Simulation summary

Cu impurity at the Sigma 3 (112) symmetric tilt boundary about [1-10] in bcc Ta (most stable site, solute coverage of 1 atom per 0.80 nm²) was studied in r²SCAN, where its shortest Cu-Ta distance from the solute equals 2.75 Å, its Bader charge of the Cu solute equals -0.81 e and its Voronoi volume of the Cu solute equals 17.5 Å³.